First-principles data

| Formula | Space group | Method | Remark | Enthalpy of formation [eV/atom] | lab value |
|---|---|---|---|---|---|
| PbNaSeCl | R3m, No. 160 | MS2 | - | -1.14 | - |
| intermetallic SrCu2In2 | I4/mmm, No. 139 | r²SCAN | - | -0.25 | - |
| MgCuVO4 | Cmcm | r²SCAN | - | -2.28 | - |
| FrRbAg2Te2 (francium rubidium silver telluride) | P-3m1, No. 164 | HSE | - | -0.75 | - |
| Hf2TiNbN4 (hafnium titanium niobium nitride) | P2/m, No. 10 | r²SCAN | - | -1.71 | - |
| InLiSeTe | R3m, No. 160 | HSE | doubtful: it includes the strain energy of another functional's geometry | -0.85 | - |
| Sn7Ge4Si | P3m1, No. 156 | HSE | doubtful: it includes the strain energy of another functional's geometry | 0.10 | - |
| CsScSe2 (cesium scandium selenide) | R3m, No. 160 | RPA@r²SCAN | - | -1.82 | - |
| LuIr3B2 (lutetium iridium boride) | P6/mmm, No. 191 | HSE | - | -0.82 | - |
| HfTa4NbC6 (hafnium tantalum niobium carbide) | P3m1, No. 156 | r²SCAN | - | -0.81 | - |
| intermetallic Mg2CdSc6In3 | C2/m, No. 12 | AM05 | doubtful: it includes the strain energy of another functional's geometry | -0.34 | - |
| ordered Rb0.5Li0.5Br | Immm, No. 71 | r²SCAN | - | -1.96 | - |
| ordered Ba0.5Sr0.25Ca0.25 | Pmmm, No. 47 | r²SCAN | - | 0.02 | - |
| Ag5NaPo2F2 | I4/mmm, No. 139 | HSE | doubtful: it includes the strain energy of another functional's geometry | -0.60 | - |
| ordered Zn0.75Cd0.25As2 | P-3m1, No. 164 | GGA-PBEsol | - | 0.10 | - |
| NiGe | P4/nmm | r²SCAN | - | -0.14 | - |
| ordered AuPSe0.5S1.5 | Cm, No. 8 | rVV10 | - | -0.12 | - |
| VAu5 | P2/m | vdW-DF-cx | doubtful: it includes the strain energy of another functional's geometry | 0.03 | - |
| intermetallic TaV5Sn6 | Immm, No. 71 | GGA-PBEsol | - | -0.06 | - |
| Hg2Al | Cmmm | HSE | - | 0.17 | - |
| intermetallic Sc2ZrPt3 | Immm, No. 71 | SevenNet-l3i5 (machine-learned potential) | - | -1.18 | - |
| ordered Zr4Hf0.5Ti0.5Ga | I4/mmm, No. 139 | optPBE-vdW | doubtful: it includes the strain energy of another functional's geometry | -0.13 | - |
| Cu2ZnPbSe4 (copper zinc lead selenide) | I-42m, No. 121 | vdW-DF3-opt1 | doubtful: it includes the strain energy of another functional's geometry | -0.28 | - |
| alpha-NiS | - | SCAN+rVV10 | - | -0.40 | formation enthalpy = -0.481 eV/atom (NiAs type, 298 K) |
| Ga4Al3As7 (gallium aluminum arsenide) | R3m, No. 160 | rev-vdW-DF2 | doubtful: it includes the strain energy of another functional's geometry | -0.39 | - |
| ordered Zn1.5Cd0.5InPN4 | P1, No. 1 | r²SCAN+D4 | doubtful: it includes the strain energy of another functional's geometry | -0.44 | - |
| LiTl2GaF6 (lithium thallium gallium fluoride) | P-3m1, No. 164 | r²SCAN | - | -2.59 | - |
| PbSnCd2Ge2P2As2 | P1, No. 1 | HSE | - | -0.02 | - |
| KZnSb (potassium zinc antimonide) | P6_3/mmc, No. 194 | HSE | doubtful: it includes the strain energy of another functional's geometry | -0.49 | - |
| SnGe5P6 | Cm, No. 8 | HSE06+D3(BJ) | - | 0.03 | - |
| Zr6C2O | P-31m, No. 162 | MACE-MPA-0 (machine-learned potential) | - | -1.05 | - |
| BiGaTeSe | Cm, No. 8 | MACE-MPA-0 (machine-learned potential) | - | -0.28 | - |